DFT results

hydrolytic cleavage of the tin–oxygen bond of the SnO2 model compound Sn(OH)3-OSn(OH)3 by H3O⁺ in aqueous acid (reactants plus 4 explicit H2O, etchant conc. 1 M, hydrolysis route) was studied in LC-ωPBE-D3(BJ)/SMD//B3LYP-D4 (remark: this method missed its lab check; the metal has fewer neighbors than in many solids, so may react far more easily than its film; the metal may hold too few waters; ωB97M-V's barriers on metals are below measured ones; forms with a further bridge, which can be much lower, were left out), where its log10 of the Eyring rate per bond in s⁻¹ (25 °C, 1 mol/L of etchant) equals 4.5.
Within ωB97M-V/SMD//B3LYP-D4, the aqueous oxidation of the Ge-Ge bond of GeH(GeH3)2-GeH3 (a cluster model of germanium) by H2O2 (3 further explicit waters, etchant at 1 mol/L, one-step oxidation) (remark: this method missed its lab check; ωB97M-V's barriers for Ge and SiGe are far above those from measured etch rates) is found to have a log10 of the Eyring rate per bond in s⁻¹ (25 °C, 1 mol/L of etchant) of -17.9 and a log10 of the second-order Eyring rate constant per bond in L mol⁻¹ s⁻¹ (25 °C, dilute limit) of -17.9.
the aqueous oxidation of the Si-Ge bond of Si(OH)3-Ge(SiH3)3 (a cluster model of SiGe) by peracetic acid (3 further explicit waters, etchant at 1 mol/L, multistep oxidation) was studied in LC-ωPBE-D3(BJ)/SMD//B3LYP-D4 (remark: this method missed its lab check; the change with temperature is unreliable; ωB97M-V's barriers for Ge and SiGe are far above those from measured etch rates), where its log10 of the Eyring rate per bond in s⁻¹ (80 °C, 1 mol/L of etchant) equals -2.2.
the aqueous oxidation of the Si-Si bond of Si(OH)3-SiH2F (a cluster model of silicon) by peracetic acid (3 further explicit waters, etchant at 1 mol/L, multistep oxidation) was studied in LC-ωPBE-D3(BJ)/SMD//B3LYP-D4 (remark: this method missed its lab check; the change with temperature is unreliable; a lower path may exist), where its log10 of the Eyring rate per bond in s⁻¹ (80 °C, 1 mol/L of etchant) equals 0.5.
the aqueous cleavage of the Ge-O bond of Ge(GeH3)3-OH (a cluster model of germanium) by HF2⁻ (3 further explicit waters, etchant at 1 mol/L, associative path) was studied in ωB97M-V/C-PCM//B3LYP-D4 (remark: this method missed its lab check; the change with temperature is unreliable), where its log10 of the Eyring rate per bond in s⁻¹ (80 °C, 1 mol/L of etchant) equals 4.7.
Within LC-ωPBE-D3(BJ)/SMD//B3LYP-D4, the aqueous cleavage of the Si-H bond of SiF3-H by HF2⁻ with NH4⁺ (3 further explicit waters, etchant at 1 mol/L, its parts already together, associative path) (remark: this method missed its lab check; the change with temperature is unreliable; rough, as its top isn't a saddle) is found to have a log10 of the Eyring rate per bond in s⁻¹ (80 °C, 1 mol/L of preassociated etchant) of 6.7.
Within PBE0-D3(BJ)/SMD//B3LYP-D4, low-k OSG hydrolysis in water with NH3 assisting (cluster Si(OSiH3)2(OH)-CH3, Si-C bond broken) (1 M etchant, 3 more waters treated explicitly, associative channel) (remark: this method missed its lab check; the change with temperature is unreliable) is found to have a log10 of the Eyring rate per bond in s⁻¹ (80 °C, 1 mol/L of etchant) of -12.4.
Within r2SCAN-D4/SMD//B3LYP-D4, hydrolytic cleavage of the titanium–oxygen bond of the TiO2 model compound TiF3-OTi(OH)3 by H3O⁺ in aqueous acid (reactants plus 3 explicit H2O, etchant conc. 1 M, hydrolysis route) (remark: this method missed its lab check; the change with temperature is unreliable; the metal has fewer neighbors than in many solids, so may react far more easily than its film; the metal may hold too few waters; ωB97M-V's barriers on metals are below measured ones; forms with a further bridge, which can be much lower, were left out) is found to have a log10 of the Eyring rate per bond in s⁻¹ (80 °C, 1 mol/L of etchant) of 3.7 and a log10 of the Eyring rate per bond in s⁻¹ (160 °C, 1 mol/L of etchant) of 5.4.